DFT results

compound, symmetry, case, theory, remark, result, expt.
In2PBr, R3m, -, LDA, -, lowest optical phonon frequency at Γ (imaginary shown as negative) 25.41 cm^-1, -
HfWSi, P3m1, -, GGA-PBEsol, -, lowest optical phonon frequency at Γ (imaginary shown as negative) 111.2 cm^-1, -
RuRhAl2, P4/mmm, -2% [110] uniaxial strain, GGA-PBE, -, lowest optical phonon frequency at Γ (imaginary shown as negative) 133.4 cm^-1, -
InAlO3, R3c, constrained to the InGaO3 lattice, MACE-MPA-0+D3(BJ) (machine-learned potential), -, lowest optical phonon frequency at Γ (imaginary shown as negative) 133.0 cm^-1, -
ZrSn2SiO8, C2/m, -, MACE-MPA-0 (machine-learned potential), -, lowest optical phonon frequency at Γ (imaginary shown as negative) 72.15 cm^-1, -
CaNdV2O5, P4/mmm, -, PET-OMat-S (machine-learned potential), -, lowest optical phonon frequency at Γ (imaginary shown as negative) -126.3 cm^-1, -
AuCrO2, R-3m, on the lattice of AgCrO2, SevenNet-l3i5 (machine-learned potential), -, lowest optical phonon frequency at Γ (imaginary shown as negative) 102.9 cm^-1, -
YSc2N3, C2/m, "biaxial ε∥ = +1.5%, (001) plane", r²SCAN, -, lowest optical phonon frequency at Γ (imaginary shown as negative) 147.1 cm^-1, -
FeCo2Ni, P4/mmm, -, EAM (force field), -, lowest optical phonon frequency at Γ (imaginary shown as negative) 202.1 cm^-1, -
Co4B3, C2/c, -, SevenNet-0 (machine-learned potential), -, lowest optical phonon frequency at Γ (imaginary shown as negative) 104.9 cm^-1, -
MoSeTe, P-6m2, +2.25% [1-100] uniaxial strain, PBE+D3(BJ), -, lowest optical phonon frequency at Γ (imaginary shown as negative) 30.23 cm^-1, -
NaInCu2O4, Amm2, -, MACE-MPA-0 (machine-learned potential), -, lowest optical phonon frequency at Γ (imaginary shown as negative) -161.7 cm^-1, -
Zn2SeTe, P3m1, -, Stillinger-Weber (force field), -, lowest optical phonon frequency at Γ (imaginary shown as negative) 76.19 cm^-1, -
TiW6, Fmmm, -, EAM (force field), -, lowest optical phonon frequency at Γ (imaginary shown as negative) 44.40 cm^-1, -
smithsonite (ZnCO3), -, at 5 GPa, GGA-PBEsol, -, lowest optical phonon frequency at Γ (imaginary shown as negative) 148.9 cm^-1; direction-averaged optical dielectric constant 3.510; direction-averaged n(0) 1.873; optical anisotropy Δn (ne − no) -0.257, "ZnCO3 (R-3c) at ambient pressure: refractive index = 1.7; ZnCO3 (smithsonite, R-3c) at ambient pressure: size of the birefringence = 0.228 (at 589 nm)"
chalcopyrite AgGaSe2, -, -, MACE-MPA-0 (machine-learned potential), -, lowest optical phonon frequency at Γ (imaginary shown as negative) 26.84 cm^-1, -
ordered GaP0.2As0.6Sb0.2, R3m, -, GFN1-xTB (tight binding), -, lowest optical phonon frequency at Γ (imaginary shown as negative) 25.61 cm^-1, -
SnSi5, P3m1, +3.6% shear deformation between [0001] and [11-20], r²SCAN, -, lowest optical phonon frequency at Γ (imaginary shown as negative) 71.28 cm^-1, -
ordered Hf0.5Zr0.5MoO4, Pmmm, -, PET-OMat-S (machine-learned potential), -, lowest optical phonon frequency at Γ (imaginary shown as negative) 102.2 cm^-1, -
ordered Cd0.5Zn0.5F2, Cmmm, at 3 GPa, GGA-PBEsol, doubtful, lowest optical phonon frequency at Γ (imaginary shown as negative) -41.29 cm^-1, -
β-tridymite SiO2, P63/mmc, +0.8% [0001] uniaxial strain, Vashishta (force field), -, lowest optical phonon frequency at Γ (imaginary shown as negative) -149.1 cm^-1, -
bismoclite (BiOCl), -, at 8 GPa, PBE+D3(BJ), -, lowest optical phonon frequency at Γ (imaginary shown as negative) 81.10 cm^-1, -
RbNi2As2, I4/mmm, -, SevenNet-0 (machine-learned potential), doubtful: it relaxed to a cell whose proportions differ from the given one's by over 8%, lowest optical phonon frequency at Γ (imaginary shown as negative) 67.42 cm^-1, -
Ba2SrO3, P-3m1, -, GGA-PBE, -, lowest optical phonon frequency at Γ (imaginary shown as negative) 56.03 cm^-1; direction-averaged optical dielectric constant 4.150, -